1. Si on C's site near the interface of SiO2 on the polar faces of 4H-SiC, 0.4 Å into the 4H-SiC from interface 2, the C face, (000-1), of 4H-SiC against SiO2, at a site bonded to 4 Si: DFT-r2SCAN (remark: one site in one model; a metastable level in HSE06; includes a wider rearrangement of the stack; not converged with the cell's size; the same calculation in HSE06 missed its lab check) transition level above valence band of 4H-SiC (-1/-2) 2.40 eV
2. O vacancy close to the interface between Al2O3 and 4H-SiC(0001), 4.8 Å inside the a-Al2O3 layer, measured from interface 1 with the Si-face (0001) of 4H-SiC, site bonded to 4 Al atoms: DFT-HSE06 (remark: one site in one model; a metastable level; this method missed its lab check) transition level above valence band of 4H-SiC (+1/0) 1.42 eV, transition level below conduction band of 4H-SiC (+1/0) 1.71 eV, transition level above valence band of amorphous Al2O3 (+1/0) 3.48 eV, transition level below conduction band of amorphous Al2O3 (+1/0) 1.96 eV